Calculated properties

r2SCAN meta-GGA run on CsFeF6 (R-3m) finished: orientationally averaged effective hole mass (harmonic average) = 5.377 mₑ, largest local magnetic moment (spin contribution) = 2.410 μB